First-principles data

| Compound | Space group | Method | Atomic volume [Å³ per atom] |
|---|---|---|---|
| BOCl | P21/c, #14 | r2SCAN+D4 | 13.5 |